Computed values

With PBE, we obtain for Cs2 F3 I3 Pb2 (Pmm2, No. 25) an electron band mass of 3.35 m0.
With r2SCAN, we obtain for Al1 In1 O5 Zn2 (P63/mmc, No. 194) (+2% biaxial strain in (0001), no Poisson relaxation) (remark: without LO-TO splitting) an ω_max(Γ) of 734 1/cm.
Calculations on ordered GaP0.5As0.5 (P3m1, No. 156) (biaxially strained by +2.4% in the (0001) plane) with PBEsol yield a ΔE vs. the undeformed cell of 12.73 meV atom⁻¹ and an average in-plane stress (σxx + σyy)/2 (tensile > 0) of 3.971 GPa.
Calculations on O5 Ta2 (Pmmn, No. 59) with TPSS (remark: doubtful: it includes the strain energy of another functional's geometry) yield a heat of formation of -2.82 eV atom⁻¹. In experiments on O5 Ta2 (phase not stated), the formation enthalpy is -489 kcal/mol (298 K).